Simulation summary

Calculations on Cs2RbBr3 (cesium rubidium bromide) in P-3m1 with DFT-PBEsol yield an incompressibility of 13 GPa.

Calculations on YScW10 in C2/m with PET-MAD-S 1.6 (machine-learned potential) yield an incompressibility of 206 GPa.

Calculations on intermetallic Nb8Cu in I4/mmm with DFT-PBEsol yield an incompressibility of 182 GPa.

With DFT-HSE06, we obtain for In2Al2NSb3 in P-4m2 an incompressibility of 63 GPa.

Calculations on BaAu2In in R-3m with DFT-PBEsol yield an incompressibility of 53 GPa.

Calculations on BePb3STe3 in R3m with DFT-PBEsol yield an incompressibility of 34 GPa.

Calculations on SrCaOTe in P63mc with vdW-DF2 yield an incompressibility of 39 GPa.

With DFT-PBEsol, we obtain for MgCu2SiSSe3 in Cm an incompressibility of 72 GPa.

Calculations on ZnCrO3 (zinc chromium oxide) in R-3 with DFT-PBEsol yield an incompressibility of 189 GPa.

With PET-MAD-S 1.6+D3(BJ) (machine-learned potential), we obtain for CsSnGaF6 (cesium tin gallium fluoride) in P1 an incompressibility of 24 GPa.

With PET-OMat-S (machine-learned potential), we obtain for SrPtWO6 (strontium platinum tungsten oxide) in P312 an incompressibility of 94 GPa.

Calculations on intermetallic HfMo5 in P4/mmm with PET-OMat-S (machine-learned potential) yield an incompressibility of 215 GPa.

With rVV10, we obtain for ordered GeI0.75Br1.25 in Cm an incompressibility of 19 GPa.

With DFT (LDA), we obtain for CsKH2Cl4 in I422 an incompressibility of 20 GPa.

Calculations on intermetallic MgYAu2Cd2 in P-3m1 with DFT-PBEsol yield an incompressibility of 84 GPa.

Calculations on W4Ti3 in R3m with DFT-PBEsol yield an incompressibility of 218 GPa.

Calculations on SrCO3 in R3m with BEEF-vdW yield an incompressibility of 47 GPa. Experiment gives SrCO3 (strontianite (aragonite type), Pnma) a bulk modulus of 59 GPa (single crystal, 298 K, adiabatic, aggregate from single-crystal stiffnesses, Brillouin spectroscopy).

With DFT-HSE06, we obtain for intermetallic WPt2In in P4/mmm an incompressibility of 215 GPa.

Calculations on intermetallic Pt3Au2 in R-3m with DFT-HSE06 yield an incompressibility of 217 GPa.

With DFT-PBEsol, we obtain for LaAuZn2Ge (lanthanum gold zinc germanide) in Imm2 an incompressibility of 96 GPa.

Calculations on Hf2Nb7 in C2/m with PET-OMat-S (machine-learned potential) yield an incompressibility of 143 GPa.

With DFT-PBEsol, we obtain for Cs3RbPd2TeSe3 in P1 an incompressibility of 27 GPa.

With PET-OMat-S (machine-learned potential), we obtain for AgTeS in P1 an incompressibility of 24 GPa.

With PET-OMat-S (machine-learned potential), we obtain for GdSH in P63/mmc an incompressibility of 93 GPa.

With SOGGA, we obtain for Sc2FeRuIn2 in Amm2 an incompressibility of 122 GPa.

With rev-vdW-DF2, we obtain for AlSiTe in R-3m an incompressibility of 32 GPa.

With PET-OMAD-S (machine-learned potential), we obtain for SrCaRu4P4 (strontium calcium ruthenium phosphide) in Cmmm an incompressibility of 81 GPa.

Calculations on AlAsO4 in Cmmm with DFT (LDA) yield an incompressibility of 226 GPa. As measured, AlAsO4 (trigonal, P3121) has a bulk modulus of 36 GPa.

With vdW-DF-cx, we obtain for NaLi2As (sodium lithium arsenide) in Fm-3m an incompressibility of 31 GPa.

Calculations on intermetallic LiScAuAl in F-43m with DFT-PBEsol yield an incompressibility of 99 GPa.

With DFT (LDA), we obtain for KSnAs in P3m1 an incompressibility of 31 GPa.

With AM05, we obtain for BaMgAu2 in R-3m an incompressibility of 50 GPa.